DFT results

Within r2SCAN+SOC, free carriers (electrons) in Au1 Sc1 Se3 Sr1 (space group P21/m) (remark: The undoped crystal's own electrons and holes change the coefficient by 10 μV/K or more up to 10¹⁹ per cm³ at 300 K, up to 10²⁰ at 600 K and up to 10²⁰ at 900 K, and the second set's often at heavier doping and lower temperature too. Those values hang on the gap, and on giving electrons and holes the same relaxation time. r2SCAN usually makes a gap too narrow. HSE06 gives these bands a gap of 0.50 eV) is found to have a Seebeck coefficient at 600 K (doping 1e+18 per cm³) of -15 μV/K, a Seebeck coefficient at 600 K (doping 1e+19 per cm³) of -49 μV/K and a Seebeck coefficient at 600 K (doping 1e+20 per cm³) of -125 μV/K.
Within r2SCAN+SOC, holes in RhPO4 (space group Imma) (remark: The undoped crystal's own electrons and holes change the coefficient by 10 μV/K or more up to 10¹⁸ per cm³ at 900 K, and the second set's often at heavier doping and lower temperature too. Those values hang on the gap, and on giving electrons and holes the same relaxation time. r2SCAN usually makes a gap too narrow. HSE06 gives these bands a gap of 3.14 eV) is found to have a Seebeck coefficient at 600 K (doping 1e+18 per cm³) of 744 μV/K, a Seebeck coefficient at 600 K (doping 1e+19 per cm³) of 545 μV/K, a Seebeck coefficient at 600 K (doping 1e+20 per cm³) of 348 μV/K and a Seebeck coefficient at 600 K (doping 1e+21 per cm³) of 155 μV/K.
P-type carriers in Mg2 N2 Zn1 (space group I4/mmm) was studied in r2SCAN+SOC (remark: The undoped crystal's own electrons and holes change the coefficient by 10 μV/K or more up to 10¹⁸ per cm³ at 600 K and up to 10¹⁹ at 900 K, and the second set's often at heavier doping and lower temperature too. Those values, of which some even have their sign reversed, hang on the gap, and on giving electrons and holes the same relaxation time. r2SCAN usually makes a gap too narrow. HSE06 gives these bands a gap of 1.33 eV), where its Seebeck coefficient at 600 K (doping 1e+18 per cm³) equals 632 μV/K, its Seebeck coefficient at 600 K (doping 1e+19 per cm³) equals 565 μV/K, its Seebeck coefficient at 600 K (doping 1e+20 per cm³) equals 369 μV/K and its Seebeck coefficient at 600 K (doping 1e+21 per cm³) equals 178 μV/K.
P-type carriers in wurtzite beryllium sulfide was studied in HSE06+SOC, where its Seebeck coefficient at 600 K (doping 1e+18 per cm³) equals 628 μV/K, its Seebeck coefficient at 600 K (doping 1e+19 per cm³) equals 431 μV/K, its Seebeck coefficient at 600 K (doping 1e+20 per cm³) equals 243 μV/K and its Seebeck coefficient at 600 K (doping 1e+21 per cm³) equals 98 μV/K.
Within HSE06+SOC, free carriers (electrons) in S1 Se1 Si1 (space group Ima2) is found to have a Seebeck coefficient at 600 K (doping 1e+18 per cm³) of -603 μV/K, a Seebeck coefficient at 600 K (doping 1e+19 per cm³) of -406 μV/K, a Seebeck coefficient at 600 K (doping 1e+20 per cm³) of -213 μV/K and a Seebeck coefficient at 600 K (doping 1e+21 per cm³) of -69 μV/K.
Within HSE06+SOC, p-type carriers in mercury sulfide (space group P63/m) is found to have a Seebeck coefficient at 600 K (doping 1e+18 per cm³) of 509 μV/K, a Seebeck coefficient at 600 K (doping 1e+19 per cm³) of 315 μV/K, a Seebeck coefficient at 600 K (doping 1e+20 per cm³) of 140 μV/K and a Seebeck coefficient at 600 K (doping 1e+21 per cm³) of 28 μV/K.
Within r2SCAN+SOC, p-type carriers in Ba1 Hg1 S2 (space group Pmc21) is found to have a Seebeck coefficient at 600 K (doping 1e+18 per cm³) of 696 μV/K, a Seebeck coefficient at 600 K (doping 1e+19 per cm³) of 498 μV/K, a Seebeck coefficient at 600 K (doping 1e+20 per cm³) of 302 μV/K and a Seebeck coefficient at 600 K (doping 1e+21 per cm³) of 114 μV/K.
P-type carriers in As4 Hf1 Ni2 Pd2 Ti1 Zr1 (space group Pm) was studied in r2SCAN+SOC (remark: The undoped crystal's own electrons and holes change the coefficient by 10 μV/K or more up to 10²⁰ per cm³ at 300 K, up to 10²¹ at 600 K and up to 10²¹ at 900 K, and the second set's often at heavier doping and lower temperature too. Those values, of which some even have their sign reversed, hang on the overlap, and on giving electrons and holes the same relaxation time. r2SCAN can close a real gap. HSE06 gives these bands no gap), where its Seebeck coefficient at 600 K (doping 1e+18 per cm³) equals -3 μV/K, its Seebeck coefficient at 600 K (doping 1e+19 per cm³) equals -2 μV/K, its Seebeck coefficient at 600 K (doping 1e+20 per cm³) equals 7 μV/K and its Seebeck coefficient at 600 K (doping 1e+21 per cm³) equals 47 μV/K.
Within r2SCAN+SOC, holes in InSnTe (space group R-3m) (remark: The undoped crystal's own electrons and holes change the coefficient by 10 μV/K or more up to 10¹⁸ per cm³ at 300 K, up to 10¹⁹ at 600 K and up to 10¹⁹ at 900 K, and the second set's often at heavier doping and lower temperature too. Those values, of which some even have their sign reversed, hang on the gap, and on giving electrons and holes the same relaxation time. r2SCAN usually makes a gap too narrow. HSE06 gives these bands a gap of 0.20 eV) is found to have a Seebeck coefficient at 600 K (doping 1e+18 per cm³) of -11 μV/K, a Seebeck coefficient at 600 K (doping 1e+19 per cm³) of 178 μV/K and a Seebeck coefficient at 600 K (doping 1e+20 per cm³) of 108 μV/K.
Free carriers (electrons) in wurtz-kesterite Li2ZnSnSe4 was studied in HSE06+SOC, where its Seebeck coefficient at 600 K (doping 1e+18 per cm³) equals -492 μV/K, its Seebeck coefficient at 600 K (doping 1e+19 per cm³) equals -304 μV/K, its Seebeck coefficient at 600 K (doping 1e+20 per cm³) equals -175 μV/K and its Seebeck coefficient at 600 K (doping 1e+21 per cm³) equals -88 μV/K.
Within r2SCAN+SOC, free carriers (electrons) in Ca1 Ge1 Hf1 O5 (space group C2/c) is found to have a Seebeck coefficient at 600 K (doping 1e+18 per cm³) of -483 μV/K, a Seebeck coefficient at 600 K (doping 1e+19 per cm³) of -288 μV/K and a Seebeck coefficient at 600 K (doping 1e+20 per cm³) of -117 μV/K.
Within HSE06+SOC, p-type carriers in Ag1 Cd1 Ga1 Te3 (space group Cm) is found to have a Seebeck coefficient at 600 K (doping 1e+18 per cm³) of 518 μV/K, a Seebeck coefficient at 600 K (doping 1e+19 per cm³) of 328 μV/K, a Seebeck coefficient at 600 K (doping 1e+20 per cm³) of 164 μV/K and a Seebeck coefficient at 600 K (doping 1e+21 per cm³) of 50 μV/K.
Within r2SCAN+SOC, holes in Hf3TiO8 (space group I-42m) is found to have a Seebeck coefficient at 600 K (doping 1e+18 per cm³) of 800 μV/K, a Seebeck coefficient at 600 K (doping 1e+19 per cm³) of 602 μV/K, a Seebeck coefficient at 600 K (doping 1e+20 per cm³) of 405 μV/K and a Seebeck coefficient at 600 K (doping 1e+21 per cm³) of 222 μV/K.
Within HSE06+SOC, p-type carriers in As1 Be1 Ge1 P1 (space group Cc) is found to have a Seebeck coefficient at 600 K (doping 1e+18 per cm³) of 541 μV/K, a Seebeck coefficient at 600 K (doping 1e+19 per cm³) of 348 μV/K, a Seebeck coefficient at 600 K (doping 1e+20 per cm³) of 183 μV/K and a Seebeck coefficient at 600 K (doping 1e+21 per cm³) of 71 μV/K.
Within HSE06+SOC, free carriers (electrons) in N2 Sc1 Y1 (space group P4/mmm) is found to have a Seebeck coefficient at 600 K (doping 1e+18 per cm³) of -541 μV/K, a Seebeck coefficient at 600 K (doping 1e+19 per cm³) of -344 μV/K, a Seebeck coefficient at 600 K (doping 1e+20 per cm³) of -161 μV/K and a Seebeck coefficient at 600 K (doping 1e+21 per cm³) of -47 μV/K.
Free carriers (electrons) in Ag2 Cd1 S4 Sn1 (space group Pc) was studied in HSE06+SOC, where its Seebeck coefficient at 600 K (doping 1e+18 per cm³) equals -363 μV/K, its Seebeck coefficient at 600 K (doping 1e+19 per cm³) equals -179 μV/K and its Seebeck coefficient at 600 K (doping 1e+20 per cm³) equals -57 μV/K.